Within PBEsol on r2SCAN+rVV10 geometries, substitutional zirconium at the Hf site in the 180° polarization domain wall lying on (010) in Pca2_1 HfO2 (with the tetragonal pattern reversed and the polar layers in register, which is locally Pbca, charge 0, defect at (0, 0, 0) of the non-polar parent's cell, one defect per 53 Å² of wall, wall moving with oxygen staying in its cation tetrahedron) (remark: not checked against measurements) is found to have an Ea for the wall step through the defect, easier direction of 1.913 eV, an Eb (wall step through the defect, harder direction) of 1.918 eV, an overall energy barrier for the domain wall to pass the defect, easier direction of 1.937 eV, a ΔE_barrier for the DW to pass the defect, overall, harder direction of 1.937 eV and an intrinsic domain-wall motion barrier (no defect) for the same wall area of 1.937 eV. Within r2SCAN+rVV10, substitutional silicon at the Hf site in the 180° polarization domain wall lying on (010) in Pca2_1 Hf0.5Zr0.5O2 (opposite sign of tetragonal distortion in the two domains, no polar-layer offset, local Pbca structure, cations layered along [001], defect of charge 0 at fractional coordinates (0, 0, 0) of the paraelectric parent, wall area 53 Å² per defect, oxygen crosses the cation plane as the wall moves) (remark: not checked against measurements) is found to have an Ea for the wall step through the defect, easier direction of 0.388 eV, an Eb (wall step through the defect, harder direction) of 0.817 eV, an overall energy barrier for the domain wall to pass the defect, easier direction of 1.145 eV, a ΔE_barrier for the DW to pass the defect, overall, harder direction of 1.157 eV and an intrinsic domain-wall motion barrier (no defect) for the same wall area of 0.743 eV. calcium substituting for lead at the 180-degree domain wall on (100) in tetragonal PbTiO3 (biaxially clamped to SrTiO3 along a and b, defect charge state 0, located at (0, 0, 0) of the paraelectric parent cell, periodic wall area 65 Å² per defect, wall moved without bending) was studied in HSE06 on r2SCAN+rVV10 geometries (remark: not checked against measurements; may not be converged with the cell's length), where its Ea for the wall step through the defect, easier direction equals 0.401 eV, its Eb (wall step through the defect, harder direction) equals 0.419 eV, its overall energy barrier for the domain wall to pass the defect, easier direction equals 0.425 eV, its ΔE_barrier for the DW to pass the defect, overall, harder direction equals 0.427 eV and its intrinsic domain-wall motion barrier (no defect) for the same wall area equals 0.402 eV. substitutional niobium at the Zr site in the 180° polarization domain wall lying on (010) in Pca2_1 ZrO2 (tetragonal mode in antiphase across the wall, in-register polar layers (Pbca-like), +1 charge state, defect position (0, 0, 0) in nonpolar parent cell units, one defect every 54 Å² of wall, wall motion via oxygen crossing the cation layer) was studied in LDA on r2SCAN+rVV10 geometries (remark: not checked against measurements; uncorrected for its images' field, which can attract the wall), where its Ea for the wall step through the defect, easier direction equals 0.753 eV, its Eb (wall step through the defect, harder direction) equals 0.773 eV, its overall energy barrier for the domain wall to pass the defect, easier direction equals 0.787 eV and its ΔE_barrier for the DW to pass the defect, overall, harder direction equals 0.788 eV. S in place of N at the 180° domain wall on (10-10) in wurtzite AlN (the zigzag inversion boundary IDB*, charge +1, one defect per 93 Å² of wall, wall moving held flat) was studied in LDA on r2SCAN+rVV10 geometries (remark: not checked against measurements; uncorrected for its images' field, which can attract the wall), where its Ea for the wall step through the defect, easier direction equals 3.267 eV, its Eb (wall step through the defect, harder direction) equals 3.467 eV, its overall energy barrier for the domain wall to pass the defect, easier direction equals 3.507 eV and its ΔE_barrier for the DW to pass the defect, overall, harder direction equals 3.580 eV. Within PBEsol on r2SCAN+rVV10 geometries, wz-AlN with V_Al at the 180° DW on (21-30) (IDB* model, kink interval 2½ cells, step mechanism: kink motion, charge: -3, wall area per defect: 82 Å²) (remark: not checked against measurements; a lower path may be missing; uncorrected for its images' field, which can attract the wall) is found to have an Ea for the wall step through the defect, easier direction of 0.248 eV, an Eb (wall step through the defect, harder direction) of 0.258 eV, an overall energy barrier for the domain wall to pass the defect, easier direction of 1.547 eV and a ΔE_barrier for the DW to pass the defect, overall, harder direction of 1.741 eV. substitutional lanthanum at the Zr site in the 180° polarization domain wall lying on (010) in Pca2_1 ZrO2 (tetragonal mode in antiphase across the wall, in-register polar layers (Pbca-like), -1 charge state, defect position (0, 0, 0) in nonpolar parent cell units, one defect every 54 Å² of wall, wall motion via oxygen crossing the cation layer) was studied in PBEsol on r2SCAN+rVV10 geometries (remark: not checked against measurements; uncorrected for its images' field, which can attract the wall), where its Ea for the wall step through the defect, easier direction equals 0.651 eV, its Eb (wall step through the defect, harder direction) equals 0.726 eV, its overall energy barrier for the domain wall to pass the defect, easier direction equals 0.736 eV and its ΔE_barrier for the DW to pass the defect, overall, harder direction equals 0.809 eV. wurtzite AlN with Be replacing Al at the 180° domain wall on (11-20) (armchair IDB with a defect of charge -1 per 107 Å² of wall, coherent flat-wall migration) was studied in LDA on r2SCAN+rVV10 geometries (remark: not checked against measurements; uncorrected for its images' field, which can attract the wall), where its Ea for the wall step through the defect, easier direction equals 1.855 eV, its Eb (wall step through the defect, harder direction) equals 1.855 eV, its overall energy barrier for the domain wall to pass the defect, easier direction equals 2.066 eV and its ΔE_barrier for the DW to pass the defect, overall, harder direction equals 2.078 eV. Si in place of Al at the 180° domain wall on (10-10) in wurtzite AlN (the zigzag inversion boundary IDB*, at -2% biaxial strain across the polar axis, charge +1, one defect per 92 Å² of wall, wall moving held flat) was studied in LDA on r2SCAN+rVV10 geometries (remark: not checked against measurements; uncorrected for its images' field, which can attract the wall), where its Ea for the wall step through the defect, easier direction equals 4.122 eV, its Eb (wall step through the defect, harder direction) equals 4.251 eV, its overall energy barrier for the domain wall to pass the defect, easier direction equals 4.142 eV and its ΔE_barrier for the DW to pass the defect, overall, harder direction equals 4.251 eV. fluorine on the oxygen sublattice at the 180-degree (11-20) domain wall in R3c-phase LiNbO3 (wall of Y type, charge +1, defect at (0.625, 0.875, 0.25) in the non-polar parent phase's rhombohedral cell, coverage of one defect per 82 Å² of wall) was studied in PBEsol on r2SCAN+rVV10 geometries (remark: not checked against measurements; uncorrected for its images' field, which can attract the wall), where its Ea for the wall step through the defect, easier direction equals 0.092 eV, its Eb (wall step through the defect, harder direction) equals 0.209 eV, its overall energy barrier for the domain wall to pass the defect, easier direction equals 0.349 eV and its ΔE_barrier for the DW to pass the defect, overall, harder direction equals 0.363 eV. substitutional nitrogen at the O site in the 180° polarization domain wall lying on (010) in Pca2_1 HfO2 (with the tetragonal pattern reversed and the polar layers in register, which is locally Pbca, at +1% biaxial strain across the polar axis, charge -1, defect at (0.25, 0.75, 0.25) of the non-polar parent's cell, 3-fold O site, one defect per 53 Å² of wall, wall moving with oxygen crossing the cation plane) was studied in r2SCAN+rVV10 (remark: not checked against measurements; uncorrected for its images' field, which can attract the wall), where its Ea for the wall step through the defect, easier direction equals 0.845 eV, its Eb (wall step through the defect, harder direction) equals 0.900 eV, its overall energy barrier for the domain wall to pass the defect, easier direction equals 0.922 eV and its ΔE_barrier for the DW to pass the defect, overall, harder direction equals 0.955 eV. wurtzite AlN with Yb replacing Al at the 180° domain wall on (11-20) (armchair IDB with a defect of charge 0 per 107 Å² of wall, coherent flat-wall migration) was studied in r2SCAN on r2SCAN+rVV10 geometries (remark: not checked against measurements), where its Ea for the wall step through the defect, easier direction equals 1.868 eV, its Eb (wall step through the defect, harder direction) equals 1.868 eV, its overall energy barrier for the domain wall to pass the defect, easier direction equals 2.156 eV, its ΔE_barrier for the DW to pass the defect, overall, harder direction equals 2.156 eV and its intrinsic domain-wall motion barrier (no defect) for the same wall area equals 2.048 eV.